Computed values

| Formula | Space group | System | Method | Remark | Result |
|---|---|---|---|---|---|
| F at the (11-21)[1-100] symmetric tilt grain boundary in hcp Ru | - | one solute atom per 0.84 nm² | PBEsol | the same calculation in r2SCAN missed its lab check | energy change on moving the solute from a substitutional site in bulk Ru to the most stable segregation site -1.16 eV |
| gaseous Ni(EtCp)H | - | name: (ethylcyclopentadienyl)hydridonickel | B2GP-PLYP-D3(BJ)//ωB97X-D3(BJ) | not checked against measurements; the double hybrid and the other functionals disagree | EA_ad 1.86 eV |
| H_i in a-In-Ga-O (In:Ga = 1:1) | - | model 5 (180 atoms/cell) | HSE06 (relaxed in HSE06) | a learned potential made the glass; the activation energy is too high, to judge by measurements | migration energy for long-range transport measured from the global-minimum site, charge state +1 1.46 eV |
| amorphous InGaZnO_x (In/Ga/Zn molar ratio 3/1/1) | - | O atom (of a hydroxyl; neighbours In at 2.12 Å (which has 5 O), In at 2.31 Å (6 O); H at 0.979 Å; 0.98 Å from the defect) at interstitial H (charge +1; as a hydroxyl; nearest metals In at 2.5 Å, Ga at 2.6 Å, In at 2.7 Å, In at 2.7 Å and In at 2.8 Å) | r²SCAN with a full core hole | such values missed their lab check; a learned potential made the glass | O K-edge NEXAFS onset shift referenced to the same atom without the defect 2.12 eV; E_centroid(with defect) − E_centroid(without defect) for the same atom's O K-edge absorption 1.11 eV |
| aqueous half-reaction [Ru(NH2OH)(H2O)5]³⁺ + e⁻ ⇌ [Ru(NH2OH)(H2O)5]²⁺ | - | ligand, in any protonation state: hydroxylamine | r²SCAN-D4/SMD//B3LYP-D4 with 12 explicit outer waters | the method's mean absolute error on like measurements is 0.30 V | standard electrode potential relative to the standard hydrogen electrode (SHE) -0.03 V |
| 2×1-reconstructed Si(100) slab with both atoms of every dimer singly H-terminated | - | F atom (bonded to Si of the surface; one of 2 alike) of reacted F2 (split into 2 × F (on Si)), coverage 0.85 × 10¹⁴ cm⁻² | PBEsol ΔSCF on r²SCAN+rVV10 geometries | other products may be lower | F 1s XPS binding energy referred to the vacuum level of the surface before adsorption and calibrated to a single measured peak 690.63 eV |
| a-HfO2/a-In2O3 interface with a nearby oxygen vacancy | - | 1.6 Å into the amorphous In2O3 from interface 2, total charge +1, reaction: H in the O vacancy → the vacancy + H on a nearby anion | HSE06 + transition-state theory with a kT/h prefactor | one path at one site in one model; an end point may not be fully relaxed; the products have a lower arrangement; not checked against measurements | log10 of the reverse-reaction rate per second with zero-point vibrational energy correction, 125 °C 7.6; log10 of the reverse-reaction rate per second with zero-point vibrational energy correction, 400 °C 10.0 |
| amorphous InGaZnO_x (In/Ga/Zn molar ratio 1/3/6) | - | O atom (neighbours Zn at 1.89 Å (which has 4 O), Ga at 1.93 Å (3 O), Zn at 2.10 Å (4 O), Zn at 2.11 Å (5 O); 3.66 Å from the defect) at an O vacancy holding one H (charge 0; as H on metal; the missing O was bonded to 2 Ga and 1 Zn; nearest metals Ga at 1.8 Å, Zn at 2.0 Å, Ga at 2.4 Å, Zn at 2.5 Å and Zn at 3.1 Å) | r²SCAN | a learned potential made the glass; it may ionize in a larger cell; this form is never the stable one in HSE06 | s-orbital spin population in the atom's PAW sphere 0.006 electrons; np↑ − np↓ within the atomic PAW sphere 0.061 electrons |
| an extra Al atom in amorphous MgAl2O4 | - | charge 0, mean over cells' lowest sites | r²SCAN | a learned potential made the glass; an electronic state is unsure | total spin moment M_tot 1 μB |
| gas-phase reaction MoI2 → MoI + I | - | - | ωB97M-V//PBE0-D3(BJ) | - | bond dissociation energy at 298 K (as an enthalpy) 235.0 kJ mol⁻¹; Gibbs free energy of reaction at 298 K and 1 bar 202 kJ mol⁻¹; Gibbs free energy of reaction at 500 K and 1 bar 179 kJ mol⁻¹; Gibbs free energy of reaction at 700 K and 1 bar 156 kJ mol⁻¹ |
| a-Al2O3 with OH coverage of 7.2 nm⁻² | - | C atom (bonded to 3 H and Al; one of 2 alike) of intact adsorbed AlMe2(OiPr), coverage 0.90 × 10¹⁴ cm⁻² | HSE06 ΔSCF on r²SCAN+rVV10 geometries | not checked against measurements; one small patch, and a learned potential made the glass; the surface is metastable, as it has a lower form; a bond of the surface opens | C 1s core-level shift with respect to C bound to 3 H and Al in gaseous dimethylaluminum isopropoxide -1.38 eV |
| Mo solute atom at the [001] symmetric tilt Σ5 (210) grain boundary in face-centred cubic Cu | - | solute concentration at the boundary of 1 atom/0.86 nm² | PBEsol | only its sign in r2SCAN was checked against measurements | Rice-Wang change in cleavage work per impurity atom (negative when embrittling), impurity left in place on cleavage 1.41 eV |
| CuAl2 | I4/mcm | P migration by the interstitial mechanism, at the highest saddle for diffusion along [001], P next to 5 Al and 4 Cu | r²SCAN | - | vibrational quantum of P for the lower of two modes orthogonal to the reaction coordinate (rigid host) 36 meV; higher P vibrational frequency ħω normal to the jump path in a rigid host lattice 42 meV |
| a regular Ga-O bond near the interface of amorphous HfO2 on amorphous InGaZnO4 | - | 1.4 Å into the amorphous InGaZnO4 from interface 1, total charge 0, reaction: among the atoms of Ga-O + H2, a step that breaks Ga-H, Ga-H and O-H and forms Ga-H, Ga-H and O-H | r²SCAN | one path at one site in one model; not checked against measurements | reaction energy, ΔE -0.41 eV |
| gaseous PbI3 | - | name: lead triiodide | ωB97M-V without VV10//ωB97X-D3(BJ) | not checked against measurements | mean electronic polarisability at zero frequency 26.0 Å³ |
| gaseous Hf(CH2tBu)(NMe2)3 | - | - | PBE0-D3(BJ) | - | Hf-C bond length (central atom to ligand) 2.251 Å; Hf-N bond length (central atom to ligand) 2.023 Å; intrinsic atomic orbital charge on the central Hf 1.35 e; QTAIM atomic charge q(Hf) at the central atom 2.38 e |